SevenNet-0 (machine-learned potential) gives Se substituting for O in antiperovskite Rb3AuO (space group Pm-3m) (1 in 7) a ΔE_sub of 0.79 eV.
PBEsol gives Zr2Y2O7(010) (space group C2/m) (4.7 Å slab) an electron affinity of 1.85 eV.
vdW-DF2 gives the neutral Sb vacancy in Ga4PAsSb2 (space group Pmm2) (supercell size: 32 atoms, reference: pure elements) (remark: doubtful: it includes the strain energy of another functional's geometry) a defect formation energy of 0.06 eV.
PBEsol predicts that the neutral Zr vacancy (8-fold site) in PbZr3O8 (space group I-42m) (supercell size: 24 atoms, reference: pure elements) has a defect formation energy of 16.50 eV.
rMS-RPBEl gives a Se dopant on a N site (5-fold site) in Ta4N5 (space group I4/m) (site fraction 1/20) a density of states within about 0.4 eV of the Fermi energy of 0.199 states/eV per atom.
HSE06 predicts that the (010) surface of Cd3Hg2STe4 (space group P1) (6.7 Å film) has a computed electronic band gap of 1.94 eV.
MS1 gives ordered PtTe0.5Se1.5 (space group Pmc2_1) (remark: doubtful: it includes the strain energy of another functional's geometry) a mixing energy relative to PtTe2 and PtSe2 in the Pnma structure of -8.075 meV/atom.
r2SCAN predicts that CoAl (space group P213) has a volume per atom of 11.8 A^3/atom.
HSE06 predicts that the neutral C vacancy in Sc4CNSe2 (space group P2/m) (supercell of 32 atoms) has a density of states within about 0.4 eV of the Fermi energy of 0.277 states/eV per atom.
PBEsol gives an Au dopant on an Al site (site 1 of 2) in D022 Al3Ta (space group I4/mmm) (site fraction 1/27) a ΔE_sub of 0.47 eV.
PBEsol predicts that La2ScPd4Sb3 (space group P-4m2) has a compression modulus of 100 GPa.
r2SCAN predicts that the (11-20) surface of Rb2NaAs (space group P63/mmc) (10.8 Å film) has an electron affinity of 2.22 eV.